Calculated properties

GGA-PBEsol predicts that antiperovskite Ca3SnO in Pm-3m (-0.75% (111) biaxial strain) (remark: without LO-TO splitting) has an ω_max(Γ) of 304 cm⁻¹.

PET-OMat-S (machine-learned potential) predicts that hexagonal Ba2Mg2As2O in P63/mmc (remark: without LO-TO splitting) has an ω_max(Γ) of 536 cm⁻¹.

r²SCAN gives tetragonal GaVO4 in I41/amd (P = 6 GPa) (remark: without LO-TO splitting) an ω_max(Γ) of 990 cm⁻¹.

PET-MAD-S 1.6 (machine-learned potential) predicts that orthorhombic Ca2GeSi in Amm2 (remark: without LO-TO splitting) has an ω_max(Γ) of 295 cm⁻¹.

PET-OMat-S (machine-learned potential) predicts that Cd3SnS2Te2 in P3m1 (at 6 GPa) (remark: without LO-TO splitting) has an ω_max(Γ) of 285 cm⁻¹.

GGA-PBEsol gives trigonal Ca3Mg2Cu2As4 in P-3m1 (remark: without LO-TO splitting) an ω_max(Γ) of 303 cm⁻¹.

SevenNet-0 (machine-learned potential) predicts that rhombohedral CsTlO2 in R-3m (remark: without LO-TO splitting) has an ω_max(Γ) of 363 cm⁻¹.

PET-OMat-S+D3(BJ) (machine-learned potential) predicts that orthorhombic VNO2F6 in Cmmm (P = 1 GPa) (remark: without LO-TO splitting) has an ω_max(Γ) of 2455 cm⁻¹.